EuRh2As2 (I4/mmm) by GGA-PBE => atomic volume 19.2 Å3/atom
defect chalcopyrite Ga2Se4Zn, +1% biaxial strain in the (001) plane by GLLB-SC => CBM effective mass 0.16 m_0
SSb (P63/mmc, hexagonal) by r²SCAN => average DOS within approximately ±0.2 eV of the Fermi level 0.443 states/eV per atom, average vF 8.850 10⁵ m/s
F10Ge3Hf (Pmmm, orthorhombic) by GGA-PBE => calculated band-gap energy 2.74 eV